First-principles data

Crystal  Space group  System  Method  Remark  v_F (Fermi-surface average) [×10⁵ m/s]
CaNiGeH  #129  r2SCAN-relaxed structure  r²SCAN + spin-orbit coupling  -  5.88
V2CAs MAX phase  -  r2SCAN-relaxed structure  LAK  -  4.02
η-AuSn4  #68  relaxed using the r2SCAN functional, c the shortest axis and b the longest  r2SCAN  -  9.03
lanthanum tritelluride  #63  r2SCAN-optimized geometry with lattice parameters a < c < b  HSE06  without dispersion, so weakly bound layers or chains may lie too far apart  16.6
ZrBe5  #191  r2SCAN-relaxed structure  PBEsol  -  4.76
La4Al5Br2  Cmmm  r2SCAN structure, axes c < a < b  r2SCAN  -  3.30
NaSi6  #63  r²SCAN geometry, a < b < c setting  r2SCAN  -  7.44
C15 NbBe2  -  r2SCAN-relaxed structure  r2SCAN  -  3.40